Task: estimate the r²SCAN+U result for Mn2TiO4 (P4322).
Answer: nearest neighbours (Ti–O) 1.91 Å and nearest neighbours (Mn–O) 2.06 Å

Task: estimate the r2SCAN result for monoclinic C5Hf6 (C2/m, monoclinic).
Answer: nearest neighbours (Hf–C) 2.22 Å

Task: estimate the r2SCAN result for TaMoC (P4/nmm).
Answer: nearest neighbours (Mo–C) 2.12 Å and nearest neighbours (Ta–C) 2.16 Å

Q: What does r²SCAN+U give for 6H-A Ba3NiO9Sb2?
A: The nearest neighbours (Sb–O) is 1.93 Å, the nearest neighbours (Ni–O) is 2.10 Å and the nearest neighbours (Ba–O) is 2.93 Å.

Q: What does r²SCAN+rVV10 give for Rb2NaBiAt6 (Fm-3m)?
A: The nearest neighbours (Bi–At) is 3.12 Å, the nearest neighbours (Na–At) is 3.12 Å and the nearest neighbours (Rb–At) is 4.41 Å.

Q: What does r²SCAN+U give for triclinic B2FeO4 (P-1, triclinic)?
A: The nearest neighbours (B–O) is 1.44 Å and the nearest neighbours (Fe–O) is 2.10 Å.

Task: estimate the r2SCAN result for tetragonal LaP2Ru2 (I4/mmm, tetragonal).
Answer: nearest neighbours (Ru–P) 2.32 Å and nearest neighbours (La–P) 3.26 Å

Q: What does r2SCAN give for orthorhombic Ag3AsS4 (silver thioarsenate) (Pmn21, orthorhombic)?
A: The nearest neighbours (As–S) is 2.19 Å and the nearest neighbours (Ag–S) is 2.51 Å.

Q: What does r2SCAN give for Zr4AlC3 (P63/mmc)?
A: The nearest neighbours (Zr–C) is 2.25 Å and the nearest neighbours (Zr–Al) is 3.06 Å.

Task: estimate the r2SCAN result for rhombohedral Cr3O24S6Zn (R3, rhombohedral).
Answer: nearest neighbours (S–O) 1.45 Å, nearest neighbours (Cr–O) 1.92 Å and nearest neighbours (Zn–O) 2.06 Å

Task: estimate the r2SCAN result for ThRu2Ge2 (I4/mmm).
Answer: nearest neighbours (Ru–Ge) 2.44 Å and nearest neighbours (Th–Ru) 3.28 Å

Task: estimate the r2SCAN result for Ir3Si5 (P21/c).
Answer: nearest neighbours (Ir–Si) 2.32 Å

Q: What does r2SCAN give for orthorhombic GeO4Sn (Cmmm, orthorhombic)?
A: The nearest neighbours (Ge–O) is 1.87 Å and the nearest neighbours (Sn–O) is 2.03 Å.

Task: estimate the r2SCAN result for Cd4SiS6 (Cc).
Answer: nearest neighbours (Si–S) 2.11 Å and nearest neighbours (Cd–S) 2.53 Å

Task: estimate the r²SCAN+rVV10 result for tetragonal S3SnTl4 (P4/ncc, tetragonal).
Answer: nearest neighbours (Sn–S) 2.51 Å and nearest neighbours (Tl–S) 2.87 Å

Q: What does r²SCAN+rVV10 give for RbPaCl6 (R-3m)?
A: The nearest neighbours (Pa–Cl) is 2.55 Å and the nearest neighbours (Rb–Cl) is 3.56 Å.